DFT results

## α-cristobalite SiO<sub>2</sub>(101) surface with 4.9 single silanol groups/nm², reaction O-Al(iBu)2* + NH3 → O-Al(iBu)(NH2)* + isobutane (co-reactant's ligand exchange; following O-H* + Al(iBu)3 → O-Al(iBu)2* + isobutane; the grafted Al is bonded to one O and one OH of the surface), 1.63 nm² cell
rev-vdW-DF2//r²SCAN+rVV10 results
remark: not checked against measurements
reaction energy with reactants and products at infinite separation: -0.47 eV
reaction energy from separated reactants to separated products at the most favorable site found: -1.20 eV
reaction energy from isolated reactants to adsorbed products (before desorption): -0.69 eV
E<sub>des</sub> of the gas-phase product: 0.22 eV

## the reaction AlH3(N(CH3)3)* → AlH3* + N(CH3)3* on Al-terminated NiAl(100)
rev-vdW-DF2 results
remark: this method puts whole depositions too far uphill
reaction energy at infinite separation of the adsorbed species: 0.12 eV

## reaction Cu(hfac)(cod)* + H* → Cu(cod)* + Hhfac* on Al/Cu-terminated η2-CuAl(001) (axes b < c < a), Hhfac: hexafluoroacetylacetone (enol), cod: 1,5-cyclooctadiene, hfac: hexafluoroacetylacetonate
r²SCAN+rVV10//rev-vdW-DF2 results
remark: this method puts whole depositions too far uphill; an adsorbed state has a lower form, perhaps behind a barrier
reaction energy at infinite separation of the adsorbed species: -0.56 eV

## loss of one H atom from adsorbed CH<sub>2</sub>CHCH to the surface, forming CHCHCH* and H*, on Al-terminated Ni<sub>2</sub>Al<sub>3</sub>(10-11)
r²SCAN+rVV10//rev-vdW-DF2 results
remark: not checked against measurements
reaction energy at infinite separation of the adsorbed species: -0.31 eV

## non-crystalline Ta<sub>2</sub>O<sub>5</sub> with 4.7 surface OH per nm², reaction O-H* + AlCl3 → O-AlCl2* + HCl (first ligand exchange), 1.27 nm² cell
ωB97M-V//r²SCAN+rVV10 results
remark: not checked against measurements; one patch of a glass that a learned potential made
energy of the separated products relative to the separated reactants: -1.77 eV
reaction energy at the most stable site found, from separated reactants to separated products: -2.06 eV
reaction energy from separated reactants to adsorbed products, before desorption: -2.20 eV
desorption energy of the gas-phase product: 0.44 eV

## the reaction MoO2(acac)2* + O* → MoO2(acac)* + CH3C(O)2CHC(CH3)O* on Mo(321), acac: acetylacetonate
r²SCAN+rVV10//rev-vdW-DF2 results
remark: this method puts whole depositions too far uphill
reaction energy at infinite separation of the adsorbed species: -0.78 eV

## loss of one Cl atom from adsorbed CH<sub>3</sub>Cl to the surface, forming CH<sub>3</sub>* and Cl*, on Si-terminated Mo<sub>5</sub>Si<sub>3</sub>(110)
RPBE//rev-vdW-DF2 results
remark: not checked against measurements
reaction energy at infinite separation of the adsorbed species: -1.79 eV

## SiClF<sub>3</sub>* ⟶ SiClF<sub>2</sub>* + F* on the Si-terminated ZrSi<sub>2</sub>(021) surface (c < a < b)
r²SCAN+rVV10//rev-vdW-DF2 results
remark: not checked against measurements
reaction energy at infinite separation of the adsorbed species: -0.94 eV

## surface dissociation step CH<sub>2</sub>CC* + * → CHCC* + H* on Si/Ti-terminated Ti<sub>5</sub>Si<sub>3</sub>(0001)
RPBE//rev-vdW-DF2 results
remark: not checked against measurements; the program warned about an electronic state
reaction energy at infinite separation of the adsorbed species: -0.96 eV

## cyclo[C(CH<sub>3</sub>)CCCHCH(O)]* + O* → cyclo[C(CH<sub>2</sub>)CCCHCH(O)]* + OH* on Ir(100)
rev-vdW-DF2 results
remark: not checked against measurements
reaction energy at infinite separation of the adsorbed species: -0.08 eV

## AlI<sub>2</sub>* + CuCl* -> AlClI<sub>2</sub>* + Cu* on Al/Cu-terminated θ CuAl<sub>2</sub> (101)
r²SCAN+rVV10//rev-vdW-DF2 results
remark: this method puts whole depositions too far uphill
reaction energy at infinite separation of the adsorbed species: -0.28 eV

## the reaction CH2CNH* → CH2CN* + H* on Co/Si-terminated CoSi2(110)
RPBE//rev-vdW-DF2 results
remark: not checked against measurements
reaction energy at infinite separation of the adsorbed species: 0.62 eV